Formula	Symmetry	Case	Theory	Result
(110) TaNO surface	#109	film thickness 9.7 Å	r2SCAN+rVV10	ionization energy 6.56 eV
(11-20) Co2PtNiCu4 surface	#156	film thickness 5.1 Å	optB88-vdW	work function 4.52 eV
ScAl2Si2	#164	-	r2SCAN meta-GGA	density of states within about 0.2 eV of the Fermi level 0.345 states/eV per atom
LaY2Al9	#12	neutral Al vacancy (site 1 of 3), 36-atom cell, chemical potentials of the pure elements	DFT (PBEsol)	formation energy 1.51 eV